First-principles data

Compound; Space group; Case; Method; Remark; Result
Fe2NpSi2; I4/mmm; +4.5% biaxial strain in the (001) plane, other dimensions held; SCAN+rVV10; doubtful; "density of states within about 0.2 eV of the Fermi level 1.058 states/eV per atom; spin polarisation near the Fermi level -53.47 %; largest spin moment on one atom 3.511 μB"
RhLa2; R-3m; -; GGA-PBEsol; -; "density of states within about 0.2 eV of the Fermi level 1.048 states/eV per atom; mean Fermi velocity 3.754 10⁵ m/s"